DFT results

HSE06 on r²SCAN+rVV10 geometries gives a free-standing slab model of the anatase (I41/amd) TiO$_{2}$ (100) surface containing 3 cation layers (without adsorbed species) (remark: not checked against measurements; it may have no barrier to the lower form; these methods wrongly put other TiO2 phases below rutile; only metastable) an excess energy over the rutile-type (P42/mnm) bulk crystal of 497.3 meV per cation.